{"formula": "monoclinic MgCdCaO3", "sg": "C2/m, No. 12", "xc": "SevenNet-0 (machine-learned potential)", "enthalpy of formation [eV atom⁻¹]": -2.2}
{"formula": "L10 AuCu", "case": "(110) surface, 8.1 Å film", "xc": "WC", "E_vac − EF [eV]": 5.1}
{"formula": "monoclinic ordered Si0.5Ge0.375Sn0.125", "sg": "Cm, No. 8", "case": "neutral antisite Ge on the Sn sublattice, 32-atom cell, from the pure elements", "xc": "PET-OMat-S (machine-learned potential)", "defect formation enthalpy ΔHf [eV]": -0.4}
{"formula": "lautite (CuAsS)", "sg": "Pnma", "case": "(010) surface, 3.8 Å film", "xc": "DFT-PBE", "remark": "doubtful: the gap is so narrow that the bands may be crossed or inverted", "theoretical E_gap [eV]": 0.0}